Simulation summary

| Compound | Space group | Case | Theory | Remark | Segregation energy at the site closest to the fault plane (negative = bound) [eV] |
|---|---|---|---|---|---|
| platinum (Pt) | Fm$\bar{3}$m | Si substituting for Pt at the (111) coherent twin boundary | RPBE on r2SCAN geometries | not checked against measurements; a lower structure may be missing | -0.034 |